{"compound": "Ca4As2S", "space_group": "I-42d", "system": "(100) surface, ending in half a plane of S over 2 Ca, from the bulk band edges", "method": "r²SCAN", "electron affinity (EA) [eV]": 1.79}
{"compound": "(110) Sr2MnSi2O7 surface", "space_group": "P-42_1m, No. 113", "system": "Sr termination above 2 O, from the bulk band edges", "method": "r2SCAN+U", "electron affinity (EA) [eV]": 0.82}
{"compound": "Ge4Se3S", "space_group": "P-1", "system": "(001) surface, ending in 2 Ge over SeS, from the bulk band edges", "method": "r2SCAN+rVV10", "electron affinity (EA) [eV]": 3.78}
{"compound": "(112) BaPdF4 surface", "space_group": "I4/mcm, No. 140", "system": "F termination above 2 F, from the bulk band edges", "method": "HSE", "electron affinity (EA) [eV]": 3.86}
{"compound": "(001) Cu2ZrF8 surface", "space_group": "I222, No. 23", "system": "Cu termination above 2 F, from the bulk band edges", "method": "r²SCAN", "electron affinity (EA) [eV]": 5.76}
{"compound": "(010) La4PdO7 surface", "space_group": "C2/m, No. 12", "system": "La4PdO7 termination above La4PdO7, from the bulk band edges", "method": "HSE", "electron affinity (EA) [eV]": 2.66}
{"compound": "BaSr2V2O8", "space_group": "R-3m", "system": "(0001) surface, ending in Sr over 3 O, from the bulk band edges", "method": "r²SCAN", "electron affinity (EA) [eV]": 0.97}
{"compound": "(10-12) YAgTe2 surface", "space_group": "P3m1, No. 156", "system": "AgTe termination above Y, from the bulk band edges", "method": "HSE", "electron affinity (EA) [eV]": 3.69}
{"compound": "(010) Y6RuI10 surface", "space_group": "P-1, No. 2", "system": "I termination above I and YI, from the bulk band edges", "method": "r2SCAN+rVV10", "electron affinity (EA) [eV]": 3.78}
{"compound": "monoclinic Y2O3", "space_group": "C2/m", "system": "(100) surface, ending in YO over O, from the bulk band edges", "method": "r²SCAN", "electron affinity (EA) [eV]": 0.12, "measured": "Y2O3 (Ia-3): electron affinity = 1.84 eV"}
{"compound": "Gd2Ti2O7", "space_group": "C2/m", "system": "(110) surface, ending in O over O and Gd, from the bulk band edges", "method": "r²SCAN", "electron affinity (EA) [eV]": 2.70}
{"compound": "Y3GaO6", "space_group": "Cmc21", "system": "(110) surface, ending in O over Y, from the bulk band edges", "method": "HSE", "electron affinity (EA) [eV]": 0.81}